At the PW91 level, the (11-20) surface of rhombohedral PbSn4S3Te2 (R3m) (6.5 Å thick) (remark: doubtful: it includes the strain energy of another functional's geometry) shows a surface energy of 0.41 J/m2. According to r2SCAN, the (010) surface of orthorhombic Ga3PAs2 (Imm2) (11.8 Å thick) has a surface energy of 0.72 J/m2. At the LDA level, the (001) surface of monoclinic hafnia (5.3 Å thick) (remark: doubtful: it includes the strain energy of another functional's geometry) shows a surface energy of 1.90 J/m2. At the SevenNet-0 (machine-learned potential) level, the (101) surface of Zr2Fe (I4/mcm) (6.3 Å film) shows a surface energy of 1.64 J/m2. At the PET-OMat-S (machine-learned potential) level, the (100) surface of tetragonal Bi3Sr2K5 (I4/mmm) (8.6 Å thick) shows a surface energy of 0.28 J/m2. At the WC level, the (10-10) surface of rhombohedral AgAu (R-3m) (6.8 Å thick) (remark: doubtful: it includes the strain energy of another functional's geometry) shows a surface energy of 1.11 J/m2. According to SevenNet-0 (machine-learned potential), the (11-20) surface of hexagonal chromium monosilicide (CrSi) (P63/mmc) (4.2 Å thick) has a surface energy of 0.77 J/m2. According to MACE-MPA-0 (machine-learned potential), the (010) surface of monoclinic Ge2BiSbTe5 (Cm) (12.1 Å thick) has a surface energy of 0.07 J/m2.